Calculated properties

| formula | symmetry | system | method | remark | result | measured |
|---|---|---|---|---|---|---|
| In5GaAs2Bi4 | C2 | on the lattice of In5GaAs2Sb4 | DFT-r2SCAN | - | calculated band gap 0.00 eV | - |
| InN | P-6m2, no. 187 | - | DFT-HSE06 | - | density of states within about 0.2 eV of the Fermi level 0.055 states/eV per atom | - |
| YPtAl | P-62m, no. 189 | - | DFT-HSE06 | - | lowest optical phonon at the zone centre (negative if imaginary) 77.60 cm⁻¹ | - |
| B2Al2P3Sb | R3m, no. 160 | - | DFT-PBEsol | - | lowest optical phonon at the zone centre (negative if imaginary) 19.74 cm⁻¹ | - |
| BaLaZn3In | P3m1, no. 156 | - | DFT-r2SCAN | - | density 5.977 g/cm³; mean distance to the nearest neighbour 2.979 Å; lattice constant a 4.798 Å; lattice constant c 8.182 Å; mean distance from Zn to its 7 nearest neighbours 3.006 Å; mean distance from In to its 7 nearest neighbours 3.070 Å | - |
| Cs2AgGaF6 | Fm-3m, no. 225 | - | r2SCAN+D3(BJ)-ATM | - | highest zone-centre vibration of the computed cell 519.0 cm⁻¹ | - |
| Al6N5As | P31m, no. 157 | - | r2SCAN0 | - | calculated smallest direct gap 5.076 eV | - |
| CoSi2 | I4/mcm, no. 140 | at 3 GPa | GFN1-xTB (tight binding) | without LO-TO splitting | highest zone-center phonon 387 cm-1 | - |
| Cs4BeP2 | R-3m, no. 166 | - | DFT-PBEsol | - | elastic constant C13 6.19 GPa; elastic constant C33 35.85 GPa; elastic constant C44 5.35 GPa; Poisson's ratio (Hill average) 0.296; longitudinal speed of sound in a polycrystal 2.612 km/s; transverse speed of sound in a polycrystal 1.406 km/s | - |
| Cs2BaSn2Te4 | C2/m, no. 12 | - | DFT-PBEsol | - | calculated smallest direct gap 0.734 eV | - |
| Sc3Co6In2Ga | C2/m, no. 12 | - | HISS+SOC | - | calculated band gap 0.00 eV | - |
| P4Te3 | R-3m | at 1.5 GPa | HSE06+D3(BJ) | - | calculated band gap 0.00 eV | - |
| GeSi3 | P-6m2, no. 187 | - | DFT-PBEsol | - | calculated band gap 0.24 eV | - |
| Si4GeC3 | P-43m, no. 215 | -1.6% biaxial strain in the (001) plane | r2SCAN+D3(BJ) | - | density of states within about 0.2 eV of the Fermi level 0.124 states/eV per atom; energy relative to the unstrained cell 6.669 meV/atom; mean in-plane stress, positive in tension -5.388 GPa | - |
| TlBiS2 | R-3m, no. 166 | - | mBEEF | - | calculated band gap 0.93 eV | band gap 0.4 eV |
| HfTi2N | Cmmm, no. 65 | - | DFT-PBEsol | - | volume 14.5 Å³/atom | - |
| Zr2PdSi2 | Immm, no. 71 | - | DFT-PBEsol | - | formation energy -1.02 eV/atom | - |
| VNi2Zn | P4/mmm, no. 123 | - | DFT-HSE06 | - | formation energy -0.17 eV/atom | - |
| Nb2SiC | P6_3/mmc, no. 194 | - | DFT-PBEsol | - | formation energy -0.65 eV/atom | - |
| MnCo2 | Fd-3m, no. 227 | - | DFT-r2SCAN | - | density 7.810 g/cm³; mean distance to the nearest neighbour 2.486 Å; lattice constant a 6.649 Å; mean distance from the Mn site to its 16 nearest neighbours 2.787 Å | - |
| Cu6SnTeSe4S4 | Imm2, no. 44 | - | DFT-r2SCAN | - | volume 21.0 Å³/atom | - |
| In2Al4N3Sb3 | P3m1, no. 156 | - | DFT-PBEsol | - | formation energy 0.02 eV/atom | - |
| SrGeF6 | R-3, no. 148 | - | DFT-PBEsol | without LO-TO splitting | highest zone-center phonon 619 cm-1 | - |
| Ti3WAl2 | P4/mmm, no. 123 | - | PET-MAD-S 1.6 (machine-learned potential) | - | formation energy -0.30 eV/atom | - |
| ScTiAg2 | Pmma, no. 51 | - | DFT-HSE06 | doubtful | formation energy -0.09 eV/atom | - |
| RuCoNiAl3 | P4mm | +2% biaxial strain in the (001) plane | DFT-PBEsol | - | resistivity from phonons at 300 K (in the basal plane) 10.25 μΩ cm; resistivity from phonons at 300 K (along c) 11.64 μΩ cm; electron-phonon coupling constant λ 0.146; electrons' mean free path at 300 K 19.33 nm | - |
| InGaAlN3 | Cm, no. 8 | - | DFT-HSE06 | - | calculated smallest direct gap 2.468 eV | - |
| montroydite (HgO) | Pnma, no. 62 | +3.38% shear strain between [100] and [001] | HSE06+D3 | doubtful: two programs disagree under rVV10 | calculated smallest direct gap 3.027 eV | - |
| Al3PSb2 | I-4m2, no. 119 | at 3 GPa | HSE12s | - | calculated band gap 1.43 eV | - |
| K3Ta2BiO9 | P-3m1, no. 164 | +2.25% biaxial strain in the (0001) plane | MACE-MPA-0 (machine-learned potential) | - | energy relative to the unstrained cell 11.32 meV/atom; mean in-plane stress, positive in tension 5.640 GPa | - |
| La4Ni3PtSi4 | C2 | - | DFT-r2SCAN | - | calculated band gap 0.00 eV | - |
| Y6Ru4AgAu | I4/mmm, no. 139 | - | r2SCAN+SOC | - | volume 20.8 Å³/atom | - |